According to HISS, Nb₇Ge in Pm3̄ has a mean atomic volume of 17.6 A^3/atom. At the r2SCAN level, Ta₃NbN₄O₄ in P1 shows a mean atomic volume of 10.7 A^3/atom.